Calculated properties

At the r²SCAN+rVV10 level, AlGaNa2Si2 (P-6m2, #187) shows a field gradient Vzz at Al of 6.01 10²¹ V/m², an asymmetry η of the gradient at Al of 0.00, a frequency of ²⁷Al's highest NQR line of 6.39 MHz and a quadrupole coupling of ²⁷Al of 21.31 MHz.